formula; symmetry; method; ΔEf [eV per atom]
CdZnSn2Sb4; Aem2; MACE-MPA-0 (machine-learned potential); -0.03